Simulation summary

DFT-r2SCAN run on (1 1 1)-oriented L12 PdFe₃ surface, 8.6 Å film finished: net spin moment = 2.33 μ_B/atom
DFT-PBEsol run on L12 Ni3Pd in Pm-3m finished: cell volume per atom = 11.5 Å³/atom